Q: What does HISS give for a H–Sn defect pair (H_i–Sn_Hf) in m-hafnium oxide (M_tot = 0 μ_B at q = -1, M_tot = 1 μ_B at q = -2, metastable state at q = -1) (remark: one charge is never the lowest (negative U); the pair isn't bound at some charges; from an extrapolated curve; such barriers missed their lab check, and real ones can be far lower)?
A: The classical capture barrier from the configuration-coordinate curves (electron capture at charge -1) is 0.05 eV and the Marcus capture barrier (electron capture at charge -1) is 0.06 eV.

Task: estimate the HISS result for a H–C defect pair (H_i–C_O) in HZO (HfZrO4) (space group Pc, No. 7) (on the O sublattice with 1 Hf and 2 Zr neighbours, average bond length 2.11 Å, total magnetization 0 μB for q = +1 and 1 μB for q = 0) (remark: a lower electronic state was found; one charge is never the lowest (negative U); the carrier changes its orbital on the way; one vibration describes it poorly; from an extrapolated curve; such barriers missed their lab check, and real ones can be far lower).
Answer: classical capture barrier from the configuration-coordinate curves (electron capture at charge +1) 0.13 eV and Marcus capture barrier (electron capture at charge +1) 0.02 eV

Q: What does r2SCAN give for a Se–S defect pair (Se_Si–S_Si) in diamond cubic silicon (total magnetization (μB): 1 for q = +1, 0 for q = 0) (remark: depends on the cell's size; from an extrapolated curve; such barriers missed their lab check, and real ones can be far lower)?
A: The classical capture barrier from the configuration-coordinate curves (electron capture at charge +1) is 0.26 eV.

Q: What does r2SCAN give for As on Al's site in alpha-Al2O3 (space group R-3c) (net spin 0 μB at charge 0 and 1 μB at charge -1) (remark: such barriers missed their lab check, and real ones can be far lower)?
A: The classical capture barrier from the configuration-coordinate curves (electron capture at charge 0) is 0.02 eV and the Marcus capture barrier (electron capture at charge 0) is 0.01 eV.